Pt₂CuIn [P4/mmm], r2SCAN-relaxed structure
functional: PBEsol + Boltzmann transport with a constant relaxation time
remark: the same calculation in r2SCAN missed its lab check on Hall coefficients for a constant mean free path
ordinary Hall coefficient for B ∥ a and ωcτ ≪ 1 at 295 K (RH < 0 for electrons): 2.45 ×10⁻¹⁰ m³/C
weak-field ordinary Hall constant at 295 K for a c-axis field (positive if hole-like): 7.64 ×10⁻¹⁰ m³/C
direction-averaged ordinary low-field Hall coefficient RH at 295 K (negative for electrons): 4.18 ×10⁻¹⁰ m³/C

CaPtGe [Pnma], structure optimized with r2SCAN, axes chosen so that c > a > b
functional: r²SCAN + Boltzmann transport with a constant relaxation time
remark: this method missed its lab check on Hall coefficients for a constant mean free path; a component's sign depends on the scattering that is assumed
ordinary Hall coefficient for B ∥ a and ωcτ ≪ 1 at 295 K (RH < 0 for electrons): 5.71 ×10⁻¹⁰ m³/C
ordinary low-field Hall coefficient RH for B ∥ b at 295 K (negative for electrons): -1.07 ×10⁻¹⁰ m³/C
weak-field ordinary Hall constant at 295 K for a c-axis field (positive if hole-like): 0.097 ×10⁻¹⁰ m³/C
direction-averaged ordinary low-field Hall coefficient RH at 295 K (negative for electrons): 1.58 ×10⁻¹⁰ m³/C

CsCl-type LaZn, r2SCAN-relaxed structure
functional: r²SCAN + Boltzmann transport with a constant relaxation time
remark: this method missed its lab check on Hall coefficients for a constant mean free path; the lattice has imaginary phonons at 295 K in one or more functionals
ordinary Hall coefficient R0 in the weak-field limit at 295 K (negative for electron-like carriers): -2.31 ×10⁻¹⁰ m³/C

Lu6MoSb2 [P-62m], r2SCAN structure
functional: r²SCAN + spin-orbit coupling + Boltzmann transport with a constant relaxation time
remark: the same calculation in r2SCAN missed its lab check on Hall coefficients for a constant mean free path; without dispersion, so weakly bound layers or chains may lie too far apart; a component's sign depends on the scattering that is assumed; so anisotropic that a polycrystal's value can lie far from the mean
ordinary Hall coefficient for B ∥ a and ωcτ ≪ 1 at 295 K (RH < 0 for electrons): -99.2 ×10⁻¹⁰ m³/C
weak-field ordinary Hall constant at 295 K for a c-axis field (positive if hole-like): -16.6 ×10⁻¹⁰ m³/C
direction-averaged ordinary low-field Hall coefficient RH at 295 K (negative for electrons): -71.7 ×10⁻¹⁰ m³/C

CaBe2Ge2-type YIr₂Si₂, r2SCAN-relaxed structure
functional: HSE06 + Boltzmann transport with a constant relaxation time
remark: the same calculation in r2SCAN missed its lab check on Hall coefficients for a constant mean free path; so anisotropic that a polycrystal's value can lie far from the mean
ordinary Hall coefficient for B ∥ a and ωcτ ≪ 1 at 295 K (RH < 0 for electrons): 4.92 ×10⁻¹⁰ m³/C
weak-field ordinary Hall constant at 295 K for a c-axis field (positive if hole-like): -1.41 ×10⁻¹⁰ m³/C
direction-averaged ordinary low-field Hall coefficient RH at 295 K (negative for electrons): 2.81 ×10⁻¹⁰ m³/C

Sr₂Rh₅B₄ [Fmmm], structure optimized with r2SCAN, axes chosen so that c > b > a
functional: r²SCAN + Boltzmann transport with a constant mean free path
remark: this method missed its lab check
ordinary Hall coefficient for B ∥ a and ωcτ ≪ 1 at 295 K (RH < 0 for electrons): 2.05 ×10⁻¹⁰ m³/C
ordinary low-field Hall coefficient RH for B ∥ b at 295 K (negative for electrons): 6.25 ×10⁻¹⁰ m³/C
weak-field ordinary Hall constant at 295 K for a c-axis field (positive if hole-like): 5.61 ×10⁻¹⁰ m³/C
direction-averaged ordinary low-field Hall coefficient RH at 295 K (negative for electrons): 4.64 ×10⁻¹⁰ m³/C

YNiGe₃ [Cmmm], DFT-r2SCAN optimised structure, a0 < c0 < b0
functional: HSE06 + Boltzmann transport with a constant mean free path
remark: the same calculation in r2SCAN missed its lab check; a component's sign depends on the scattering that is assumed; so anisotropic that a polycrystal's value can lie far from the mean
ordinary Hall coefficient for B ∥ a and ωcτ ≪ 1 at 295 K (RH < 0 for electrons): -0.217 ×10⁻¹⁰ m³/C
ordinary low-field Hall coefficient RH for B ∥ b at 295 K (negative for electrons): 4.84 ×10⁻¹⁰ m³/C
weak-field ordinary Hall constant at 295 K for a c-axis field (positive if hole-like): -4.02 ×10⁻¹⁰ m³/C
direction-averaged ordinary low-field Hall coefficient RH at 295 K (negative for electrons): 0.200 ×10⁻¹⁰ m³/C

enargite-type Cu₃SbS₄, r2SCAN-optimized geometry, lattice parameters a > b > c
functional: PBEsol + Boltzmann transport with a constant relaxation time
remark: the same calculation in r2SCAN missed its lab check on Hall coefficients for a constant mean free path; its Fermi surface is small, so slight doping could change this greatly; it has a gap, or nearly one, in some functional, so may be no metal
ordinary Hall coefficient for B ∥ a and ωcτ ≪ 1 at 295 K (RH < 0 for electrons): -6.29 ×10⁻¹⁰ m³/C
ordinary low-field Hall coefficient RH for B ∥ b at 295 K (negative for electrons): -99.9 ×10⁻¹⁰ m³/C
weak-field ordinary Hall constant at 295 K for a c-axis field (positive if hole-like): -200 ×10⁻¹⁰ m³/C
direction-averaged ordinary low-field Hall coefficient RH at 295 K (negative for electrons): -102 ×10⁻¹⁰ m³/C

NbBe₃ [R3̄m], r2SCAN-relaxed structure
functional: PBEsol + Boltzmann transport with a constant relaxation time
remark: the same calculation in r2SCAN missed its lab check on Hall coefficients for a constant mean free path
ordinary Hall coefficient for B ∥ a and ωcτ ≪ 1 at 295 K (RH < 0 for electrons): -1.09 ×10⁻¹⁰ m³/C
weak-field ordinary Hall constant at 295 K for a c-axis field (positive if hole-like): -5.19 ×10⁻¹⁰ m³/C
direction-averaged ordinary low-field Hall coefficient RH at 295 K (negative for electrons): -2.46 ×10⁻¹⁰ m³/C

BaPt₂Ga₂ [P2₁/c], relaxed using the r2SCAN functional, b the shortest axis and a the longest
functional: PBEsol + Boltzmann transport with a constant mean free path
remark: the same calculation in r2SCAN missed its lab check; a component's sign depends on the scattering that is assumed; so anisotropic that a polycrystal's value can lie far from the mean
direction-averaged ordinary low-field Hall coefficient RH at 295 K (negative for electrons): 4.66 ×10⁻¹⁰ m³/C

V₂CAs MAX phase, r2SCAN-relaxed structure
functional: r²SCAN + Boltzmann transport with a constant relaxation time
remark: this method missed its lab check on Hall coefficients for a constant mean free path
ordinary Hall coefficient for B ∥ a and ωcτ ≪ 1 at 295 K (RH < 0 for electrons): -1.85 ×10⁻¹⁰ m³/C
weak-field ordinary Hall constant at 295 K for a c-axis field (positive if hole-like): -2.21 ×10⁻¹⁰ m³/C
direction-averaged ordinary low-field Hall coefficient RH at 295 K (negative for electrons): -1.97 ×10⁻¹⁰ m³/C

In₃Te₄ [R3̄m], r2SCAN-relaxed structure
functional: HSE06 + Boltzmann transport with a constant relaxation time
remark: the same calculation in r2SCAN missed its lab check on Hall coefficients for a constant mean free path; without dispersion, so weakly bound layers or chains may lie too far apart; so anisotropic that a polycrystal's value can lie far from the mean
ordinary Hall coefficient for B ∥ a and ωcτ ≪ 1 at 295 K (RH < 0 for electrons): -22.1 ×10⁻¹⁰ m³/C
weak-field ordinary Hall constant at 295 K for a c-axis field (positive if hole-like): -13.6 ×10⁻¹⁰ m³/C
direction-averaged ordinary low-field Hall coefficient RH at 295 K (negative for electrons): -19.3 ×10⁻¹⁰ m³/C

Re7B3 [P63mc], r2SCAN structure
functional: PBEsol + Boltzmann transport with a constant relaxation time
remark: the same calculation in r2SCAN missed its lab check on Hall coefficients for a constant mean free path; a component's sign depends on the scattering that is assumed
ordinary Hall coefficient for B ∥ a and ωcτ ≪ 1 at 295 K (RH < 0 for electrons): -0.016 ×10⁻¹⁰ m³/C
weak-field ordinary Hall constant at 295 K for a c-axis field (positive if hole-like): -4.31 ×10⁻¹⁰ m³/C
direction-averaged ordinary low-field Hall coefficient RH at 295 K (negative for electrons): -1.45 ×10⁻¹⁰ m³/C

half-Heusler LiInSn [F4̄3m], r2SCAN-relaxed structure
functional: r²SCAN + Boltzmann transport with a constant mean free path
remark: this method missed its lab check; its Fermi surface is small, so slight doping could change this greatly; the bands' parts of the mean Hall coefficient nearly cancel, so unequal scattering could change even its sign
ordinary Hall coefficient R0 in the weak-field limit at 295 K (negative for electron-like carriers): -49.0 ×10⁻¹⁰ m³/C

YAg2 [I4/mmm], r2SCAN structure
functional: HSE06 + Boltzmann transport with a constant mean free path
remark: the same calculation in r2SCAN missed its lab check
ordinary Hall coefficient for B ∥ a and ωcτ ≪ 1 at 295 K (RH < 0 for electrons): -2.96 ×10⁻¹⁰ m³/C
weak-field ordinary Hall constant at 295 K for a c-axis field (positive if hole-like): 3.42 ×10⁻¹⁰ m³/C
direction-averaged ordinary low-field Hall coefficient RH at 295 K (negative for electrons): -0.834 ×10⁻¹⁰ m³/C

Ta₅Ge₃B [P6₃/mcm], r2SCAN-relaxed structure
functional: r²SCAN + Boltzmann transport with a constant relaxation time
remark: this method missed its lab check on Hall coefficients for a constant mean free path; a component's sign depends on the scattering that is assumed
ordinary Hall coefficient for B ∥ a and ωcτ ≪ 1 at 295 K (RH < 0 for electrons): -6.32 ×10⁻¹⁰ m³/C
weak-field ordinary Hall constant at 295 K for a c-axis field (positive if hole-like): -2.65 ×10⁻¹⁰ m³/C
direction-averaged ordinary low-field Hall coefficient RH at 295 K (negative for electrons): -5.10 ×10⁻¹⁰ m³/C

Pt2NiGe [Fmmm], r2SCAN structure, axes a < b < c
functional: r²SCAN + spin-orbit coupling + Boltzmann transport with a constant mean free path
remark: the same calculation in r2SCAN missed its lab check; the mean Hall coefficient's sign depends on the scattering that is assumed
ordinary Hall coefficient for B ∥ a and ωcτ ≪ 1 at 295 K (RH < 0 for electrons): 27.0 ×10⁻¹⁰ m³/C
ordinary low-field Hall coefficient RH for B ∥ b at 295 K (negative for electrons): 13.4 ×10⁻¹⁰ m³/C
weak-field ordinary Hall constant at 295 K for a c-axis field (positive if hole-like): 9.73 ×10⁻¹⁰ m³/C
direction-averaged ordinary low-field Hall coefficient RH at 295 K (negative for electrons): 16.7 ×10⁻¹⁰ m³/C

Ca2Pd2Ge [Fdd2], r2SCAN structure, axes c < a < b
functional: LAK + Boltzmann transport with a constant mean free path
remark: the same calculation in r2SCAN missed its lab check; the mean Hall coefficient's sign depends on the scattering that is assumed; so anisotropic that a polycrystal's value can lie far from the mean
ordinary Hall coefficient for B ∥ a and ωcτ ≪ 1 at 295 K (RH < 0 for electrons): -70.1 ×10⁻¹⁰ m³/C
ordinary low-field Hall coefficient RH for B ∥ b at 295 K (negative for electrons): -56.3 ×10⁻¹⁰ m³/C
weak-field ordinary Hall constant at 295 K for a c-axis field (positive if hole-like): -2.78 ×10⁻¹⁰ m³/C
direction-averaged ordinary low-field Hall coefficient RH at 295 K (negative for electrons): -43.1 ×10⁻¹⁰ m³/C

Ni3Sn-type Mg₀.₇₅Cd₀.₂₅, r2SCAN-relaxed structure
functional: HSE06 + Boltzmann transport with a constant relaxation time
remark: the same calculation in r2SCAN missed its lab check on Hall coefficients for a constant mean free path
ordinary Hall coefficient for B ∥ a and ωcτ ≪ 1 at 295 K (RH < 0 for electrons): 2.21 ×10⁻¹⁰ m³/C
weak-field ordinary Hall constant at 295 K for a c-axis field (positive if hole-like): 1.28 ×10⁻¹⁰ m³/C
direction-averaged ordinary low-field Hall coefficient RH at 295 K (negative for electrons): 1.90 ×10⁻¹⁰ m³/C

LuB₂C [Pbam], r²SCAN geometry, c < a < b setting
functional: PBEsol + Boltzmann transport with a constant mean free path
remark: the same calculation in r2SCAN missed its lab check; so anisotropic that a polycrystal's value can lie far from the mean
ordinary Hall coefficient for B ∥ a and ωcτ ≪ 1 at 295 K (RH < 0 for electrons): 2.58 ×10⁻¹⁰ m³/C
ordinary low-field Hall coefficient RH for B ∥ b at 295 K (negative for electrons): 0.146 ×10⁻¹⁰ m³/C
weak-field ordinary Hall constant at 295 K for a c-axis field (positive if hole-like): 2.76 ×10⁻¹⁰ m³/C
direction-averaged ordinary low-field Hall coefficient RH at 295 K (negative for electrons): 1.83 ×10⁻¹⁰ m³/C

Hf₄NiP [P4/mcc], r2SCAN-relaxed structure
functional: r²SCAN + spin-orbit coupling + Boltzmann transport with a constant relaxation time
remark: the same calculation in r2SCAN missed its lab check on Hall coefficients for a constant mean free path; a component's sign depends on the scattering that is assumed
ordinary Hall coefficient for B ∥ a and ωcτ ≪ 1 at 295 K (RH < 0 for electrons): 1.47 ×10⁻¹⁰ m³/C
weak-field ordinary Hall constant at 295 K for a c-axis field (positive if hole-like): -5.80 ×10⁻¹⁰ m³/C
direction-averaged ordinary low-field Hall coefficient RH at 295 K (negative for electrons): -0.953 ×10⁻¹⁰ m³/C

LiIn [Fd-3m], r2SCAN structure
functional: LAK + Boltzmann transport with a constant mean free path
remark: the same calculation in r2SCAN missed its lab check; the lattice has imaginary phonons at 295 K in one or more functionals; the mean Hall coefficient's sign depends on the scattering that is assumed
ordinary Hall coefficient R0 in the weak-field limit at 295 K (negative for electron-like carriers): -1.14 ×10⁻¹⁰ m³/C

pyrite-type RhSe₂, r2SCAN-relaxed structure
functional: r²SCAN + spin-orbit coupling + Boltzmann transport with a constant relaxation time
remark: the same calculation in r2SCAN missed its lab check on Hall coefficients for a constant mean free path
ordinary Hall coefficient R0 in the weak-field limit at 295 K (negative for electron-like carriers): -2.33 ×10⁻¹⁰ m³/C

KHg₂ [Imma], structure optimized with r2SCAN, axes chosen so that c > b > a
functional: r²SCAN + Boltzmann transport with a constant mean free path
remark: this method missed its lab check
ordinary Hall coefficient for B ∥ a and ωcτ ≪ 1 at 295 K (RH < 0 for electrons): -2.44 ×10⁻¹⁰ m³/C
ordinary low-field Hall coefficient RH for B ∥ b at 295 K (negative for electrons): -3.60 ×10⁻¹⁰ m³/C
weak-field ordinary Hall constant at 295 K for a c-axis field (positive if hole-like): -2.09 ×10⁻¹⁰ m³/C
direction-averaged ordinary low-field Hall coefficient RH at 295 K (negative for electrons): -2.71 ×10⁻¹⁰ m³/C